First-principles data

tetragonal SrTiO3 (space group No. 140), vanadium-for-titanium substitution, q = 0, S = 1/2, approximately C1 symmetry / DD-PBE0 on HSE06 geometries (remark: some of the distortion may be the host's own) / summed spin population Σρ(O) 0.03 electrons / summed spin population Σρ(Sr) 0.00 electrons / summed spin population Σρ(Ti) 0.05 electrons / summed spin population Σρ(V) 0.92 electrons
cubic Y2O3 (space group Ia-3), Zr on Y's site next to interstitial O, charge 0, spin 1/2, on the Y site with 6 O at a mean 2.28 Å, about C1 symmetry / PBEsol on HSE06 geometries (remark: this charge is never the stable one) / summed spin population Σρ(O) 1.00 electrons / summed spin population Σρ(Y) 0.01 electrons / summed spin population Σρ(Zr) -0.01 electrons